DFT results

| Formula | Case | Functional | Remark | Energy of the final state relative to the neutral dangling bond alone, H2 in the gas and an electron at the conduction edge of Si0.5Ge0.5 [eV] |
|---|---|---|---|---|
| SiO2 on pseudomorphic Si0.5Ge0.5(001) with the in-plane lattice constant of Si | Si dangling bond (backed by two Si and one Ge, a centre of the Pb family) near the interface, 0.9 Å into the Si0.5Ge0.5 from interface 1, total charge -1, reaction: Si-H + H in a bond of the channel → bare Si + H2 | HISS | one path at one site in one model; the bonds that change differ from those named; the products have a lower arrangement; the same calculation in HSE06 missed its lab check | -0.13 |